Within r2SCAN+DMFT on the frontier bands at 600 K with U = 4.1 eV, paramagnetic, dititanium trioxide [Pbcn, #60] (u: 4.1, bands: r2scan, kelvin: 600) is found to have a long-lived local moment along one axis from paramagnetic DMFT on the frontier bands of 0.9 μ_B.

Within r2SCAN+DMFT on the frontier bands at 600 K, paramagnetic, α-Sr$_{2}$VO$_{4}$ (bands: r2scan, kelvin: 600) is found to have a long-lived local moment along one axis from paramagnetic DMFT on the frontier bands of 1 μ_B.

Within r2SCAN+DMFT on the frontier bands at 600 K, paramagnetic, CaMoO$_{3}$ [Pbcm, #57] (bands: r2scan, kelvin: 600) is found to have a long-lived local moment along one axis from paramagnetic DMFT on the frontier bands of 1 μ_B.

Sr$_{2}$MoO$_{4}$ [Cmce, #64] (u: 3.5, j: 0.35, bands: r2scan, kelvin: 600) was studied in r2SCAN+DMFT on the frontier bands at 600 K with U = 3.5 eV and J = 0.35 eV, paramagnetic, where its long-lived local moment along one axis from paramagnetic DMFT on the frontier bands equals 1.9 μ_B.

Within r2SCAN+DMFT on the frontier bands at 600 K, paramagnetic, pyrochlore Y$_{2}$Nb$_{2}$O$_{7}$ (bands: r2scan, kelvin: 600) is found to have a long-lived local moment along one axis from paramagnetic DMFT on the frontier bands of 1 μ_B.